Compound & System & Functional & Remark & Result \\
\hline
clean rutile SnO2(110) & ordered monolayer of the sulfonic acid C10H5F17O3S (R-SO3H → RSO3* + H*, R = 1H,1H,2H,2H-perfluorodecyl, H* on a surface anion) & r2SCAN+rVV10 on rev-vdW-DF2 geometries & this kind of calculation missed its lab check; sensitive to the slab's thickness & energetically most favorable coverage on a per-molecule basis (out of 1.86, 2.33 and 3.11) 2.33 molecules/nm² \\
bare Ag(111) & ordered monolayer of the alkyne C6H10 (R-C≡CH → RCC* + ½ H2, R = butyl) & r2SCAN+rVV10 on rev-vdW-DF2 geometries & this kind of calculation missed its lab check & energetically most favorable coverage on a per-molecule basis (out of 3.97, 4.63 and 5.56) 3.97 molecules/nm² \\
Ir(111) (clean surface) & ordered monolayer of the alcohol C12H26O (R-OH → RO* + ½ H2, R = dodecyl) & BEEF-vdW on rev-vdW-DF2 geometries & this kind of calculation missed its lab check & energetically most favorable coverage on a per-molecule basis (out of 3.93, 4.49 and 5.24) 5.24 molecules/nm² \\
clean RuAl(110) surface & ordered monolayer of the alkyne C10H18 (R-C≡CH → RCC* + ½ H2, R = octyl) & optB88-vdW on rev-vdW-DF2 geometries & this kind of calculation missed its lab check; r2SCAN+rVV10's magnetism here may be an artefact & energetically most favorable coverage on a per-molecule basis (out of 3.19, 3.99 and 5.32) 3.99 molecules/nm² \\
clean TiC(100) surface & ordered monolayer of the amine C12H27N (R-NH2 → RNH2*, R = dodecyl) & r2SCAN+rVV10 on rev-vdW-DF2 geometries & this kind of calculation missed its lab check & energetically most favorable coverage on a per-molecule basis (out of 3.57, 4.29 and 5.36) 3.57 molecules/nm² \\
Co(0001) (clean surface) & ordered monolayer of the thiol C11H22S (R-SH → RS* + ½ H2, R = undec-10-enyl) & rev-vdW-DF2 & this kind of calculation missed its lab check & energetically most favorable coverage on a per-molecule basis (out of 3.81, 4.76 and 5.44) 3.81 molecules/nm² \\
clean MgO(100) surface & ordered monolayer of the thiol C12H26S (R-SH → RS* + H*, R = dodecyl, H* on a surface anion) & BEEF-vdW on rev-vdW-DF2 geometries & this kind of calculation missed its lab check; at one density or more, protons moved, so the layer isn't quite the equation's product & energetically most favorable coverage on a per-molecule basis (out of 3.25, 3.79 and 4.55) 3.79 molecules/nm² \\
bare Ru(0001) & ordered monolayer of the phosphonic acid C6H2F5O3P (R-PO(OH)2 → RPO3H* + ½ H2, R = pentafluorophenyl) & BEEF-vdW on rev-vdW-DF2 geometries & this kind of calculation missed its lab check & energetically most favorable coverage on a per-molecule basis (out of 2.65, 3.17 and 3.97) 3.97 molecules/nm² \\
clean TiN(100) surface & ordered monolayer of the carboxylic acid C13H23F3O2 (R-COOH → RCOO* + ½ H2, R = 12,12,12-trifluorododecyl) & optB88-vdW on rev-vdW-DF2 geometries & this kind of calculation missed its lab check & energetically most favorable coverage on a per-molecule basis (out of 3.2, 3.74 and 4.48) 4.48 molecules/nm² \\
tetragonal W2N of β-Mo2N type, bare (001) surface & ordered monolayer of the thiol C18H38S (R-SH → RS* + ½ H2, R = octadecyl) & optB88-vdW on rev-vdW-DF2 geometries & this kind of calculation missed its lab check & grafting density σ with the lower energy per molecule (tested at 3.64 and 5.46) 3.64 molecules/nm² \\
Re(0001) (clean surface) & ordered monolayer of the carboxylic acid C13H26O2 (R-COOH → RCOO* + ½ H2, R = dodecyl) & r2SCAN+rVV10 on rev-vdW-DF2 geometries & this kind of calculation missed its lab check & energetically most favorable coverage on a per-molecule basis (out of 3.81, 4.36 and 5.08) 3.81 molecules/nm² \\
Nb(110) (clean surface) & ordered monolayer of the carboxylic acid C13H26O2 (R-COOH → RCOO* + ½ H2, R = dodecyl) & BEEF-vdW on rev-vdW-DF2 geometries & this kind of calculation missed its lab check; at one density or more, a carboxylate has bent over, and binds through its carbon too & energetically most favorable coverage on a per-molecule basis (out of 3.72, 4.34 and 5.21) 3.72 molecules/nm² \\